Formula & Symmetry & Functional & Bare Drude plasma energy [eV] & Lowest principal unscreened plasma frequency [eV] & Lowest plasmon excitation energy [eV] & Absorptance averaged over the solar spectrum in the opaque limit [%] & Light transmittance τv of a 10 nm layer [%] & Energy width ΔE of the hyperbolic window [eV] \\
\hline
SrRu2As2 & I4/mmm & r2SCAN & 3.44 & 3.28 & 17.71 & 54 & 30 & 0.00 \\
Zr3C2N & I4/mmm, tetragonal & r2SCAN & 5.35 & 5.28 & 15.81 & 53 & 48 & 0.00 \\